Calculated properties

Li2HgGeS2Se2 (Fmm2, #42), +2% (001) biaxial strain, out-of-plane dimension fixed by DSH → computed direct band gap 2.515 eV
C6H2B2Cl2Se4 (P-1, #2) by DD-r2SCANH → computed direct band gap 5.089 eV
KCl3 (potassium trichloride) (R-3m, #166) by evGW@r2SCAN → computed direct band gap 7.417 eV
Pb2Lu2ZnW2O12 (R-3, #148) by OFR2 → computed direct band gap 2.547 eV
Ba5Bi2OS (P4/mmm, #123) by HSE06 → computed direct band gap 1.060 eV, G_Hill 21.60 GPa, aggregate Young's modulus Y (VRH) 53.94 GPa, elastic tensor component C11 67.22 GPa, elastic tensor component C12 18.85 GPa, elastic tensor component C13 20.41 GPa
NaGaTe2 (P-4m2, #115) by r2SCAN → computed direct band gap 0.783 eV
PbZrO3 (P21/m) by mBJ → computed direct band gap 4.007 eV
AlBiSiS (P3m1) by HSE06+D3(BJ) → computed direct band gap 0.691 eV
CdGa4Sb4Se (Cm, #8) by HSE06 → computed direct band gap 0.721 eV, hole conductivity effective mass (directional harmonic mean) 0.102 m₀
ZrSnS2Se2 (P-3m1, #164) by mTASK → computed direct band gap 2.138 eV
COS (carbonyl sulfide) (R3m, #160) by HSE06+D3 → computed direct band gap 6.372 eV
In3AsS3 (P21/m, #11) by HISS+SOC (remark: doubtful) → computed direct band gap 0.611 eV
HfZrSi2C4 (P3m1, #156), under biaxial strain of +3% in the (0001) plane by ωB97X → computed direct band gap 6.302 eV, median optical excitation energy 10.41 eV
MoSiGe (P3212, #153), under biaxial strain of -0.75% in the (11-20) plane by r2SCAN (remark: doubtful: the gap is so narrow that the bands may be crossed or inverted) → computed direct band gap 0.513 eV
BaSr4SnS6 (C2/m, #12) by sX-LDA → computed direct band gap 2.562 eV, median optical excitation energy 5.615 eV
CaTl2CdF6 (P4/mmm, #123), at 3 GPa by RS-DDH → computed direct band gap 6.657 eV